Computed values

Holes in rhombohedral MgIn2Se2S2 (space group R-3m) was studied in HSE06 + SOC, where its Seebeck coefficient at 600 K and a carrier concentration of 1e+18 cm⁻³ equals 764 μV/K, its Seebeck coefficient at 600 K and a carrier concentration of 1e+19 cm⁻³ equals 566 μV/K, its Seebeck coefficient at 600 K and a carrier concentration of 1e+20 cm⁻³ equals 368 μV/K and its Seebeck coefficient at 600 K and a carrier concentration of 1e+21 cm⁻³ equals 176 μV/K.
Within HSE06 + SOC, holes in NaPF6 (space group Fm-3m) (remark: The holes are so heavy that they may hop rather than move in bands, which the calculation assumes) is found to have a Seebeck coefficient at 600 K and a carrier concentration of 1e+18 cm⁻³ of 900 μV/K, a Seebeck coefficient at 600 K and a carrier concentration of 1e+19 cm⁻³ of 702 μV/K, a Seebeck coefficient at 600 K and a carrier concentration of 1e+20 cm⁻³ of 504 μV/K and a Seebeck coefficient at 600 K and a carrier concentration of 1e+21 cm⁻³ of 304 μV/K.